DFT results

Compound  System  Method  Remark  Result
monoclinic HfO₂(001) hydroxylated to 7.6 bridged OH groups/nm²  Cl atom (bonded to Mo) of intact adsorbed MoO2Cl2, coverage 0.95 × 10¹⁴ cm⁻²  r²SCAN ΔSCF on r²SCAN+rVV10 geometries  not checked against measurements  ΔBE(Cl 2p3/2) vs. Cl bonded to Mo in MoO₂Cl₂(g) -2.27 eV; Cl 2p3/2 binding-energy shift excluding final-state relaxation, relative to Cl bound to Mo in gaseous MoO₂Cl₂ -0.96 eV; core-hole screening part of the Cl 2p3/2 CLS relative to Cl bonded to Mo in an isolated MoO₂Cl₂ molecule -1.31 eV
bare wurtzite ZnO(10-10)  Cl atom (in Cl2Ti; bonded to Ti, and to Zn of the surface) of the adsorbed product of the step TiCl3* → TiCl2* + Cl* (earlier: TiCl4 dissociates at its bond to Cl), coverage 0.75 per nm²  PBEsol ΔSCF on r²SCAN+rVV10 geometries  not checked against measurements; the product may have lower forms  ΔBE(Cl 2p3/2) vs. Cl bonded to Ti in TiCl₄(g) -2.22 eV
bare Ta(110)  Cl atom (in Cl3Hf; bonded to Hf, and to 3 Ta of the surface; one of 2 alike) of the adsorbed product of the step HfCl4 → HfCl3* + Cl*, coverage 0.81 per nm²  PBEsol ΔSCF on r²SCAN+rVV10 geometries  not checked against measurements; the product may have lower forms  ΔBE(Cl 2p3/2) vs. Cl bonded to Hf in HfCl₄(g) (adsorbate-free surface work function Φ added) -0.97 eV
clean (1̄11) face of ZrO₂ in the monoclinic phase  Cl atom (bonded to Al, and to Zr of the surface) of intact adsorbed AlMe2Cl, coverage 0.75 × 10¹⁴ cm⁻²  HSE06 ΔSCF on r²SCAN+rVV10 geometries  not checked against measurements  gas-phase-referenced Cl 2p3/2 CLS (Me2AlCl, Cl bonded to Al) -1.24 eV